DFT results

Crystal, Case, Method, Remark, Result
substitutional W on an Ga site near the amorphous HfO2/amorphous InGaZnO4 interface, "depth in a-InGaZnO4 = 1.4 Å, relative to interface 1", HSE06, one site in one model; one charge is only metastable; includes a wider rearrangement of the stack, (+2/+1) charge transition level above the VBM of amorphous InGaZnO4 4.23 eV; (+2/0) charge transition level above the VBM of amorphous InGaZnO4 3.92 eV
an O vacancy with added H near the interface of amorphous SiO2 on amorphous InGaZnO4, 1.5 Å into the amorphous SiO2 from interface 2, TASK, one site in one model; the passivant doesn't stay bonded at the defect; includes a wider rearrangement of the stack; an unsure charge correction; the same calculation in HSE06 missed its lab check, (+3/+1) charge transition level above the VBM of amorphous InGaZnO4 2.43 eV
substitutional C on an O site near the amorphous Al2O3/amorphous InGaZnO4 interface, "depth in a-InGaZnO4 = 1.2 Å, relative to interface 1", TASK, one site in one model; one charge is only metastable; a nearby site is lower; a lower state of another sort isn't counted; includes a wider rearrangement of the stack; an unsure charge correction; its depth differs with its charge; the same calculation in HSE06 missed its lab check, (+6/+5) charge transition level above the VBM of amorphous InGaZnO4 3.61 eV